## one additional C atom incorporated in an amorphous Ir₄₅Ta₅₅ matrix, mean over configurations, highest saddle point along the easiest infinite (percolating) pathway
DFT-r2SCAN results
remark: a learned potential made the glass
C–host nearest-neighbor distance: 2.01 Å
first-shell coordination number of C: 4